α-cristobalite SiO2(101) surface with a single-silanol density of 4.9 nm⁻², reaction O-SiH3* + H2O → O-SiH2(OH)* + H2 (co-reactant's ligand exchange; following O-H* + SiH3(NiPr2) → O-SiH3* + HNiPr2; the grafted Si is bonded to one O of the surface), 1.63 nm² cell; ωB97M-V//r²SCAN+rVV10 (remark: not checked against measurements); adsorption energy before reaction, E(adsorbed) − E(separated): -0.65 eV; ΔE_rxn from the separated reactants to the separated products: -1.25 eV; ΔE_rxn from the separated reactants to the separated products, at the most favourable site found: -1.34 eV; E(adsorbed products) − E(separated reactants), before desorption: -1.35 eV; desorption energy E_des (gaseous product): 0.09 eV
clean strained Si(001)-(2×1), ε∥ = −3.0%, reaction GeH4(g) → GeH3* + H* (dissociative adsorption) at the two atoms of one dimer (bare Si and bare Si), 2.22 nm² cell; r²SCAN+rVV10 (remark: not checked against measurements); adsorption energy before reaction, E(adsorbed) − E(separated): -0.46 eV; product energy referenced to the separated reactants: -2.35 eV